DFT results

C16H8F6O6S2 (P-1) by N12 (remark: doubtful) → orientationally averaged effective hole mass (harmonic average) 3.771 m₀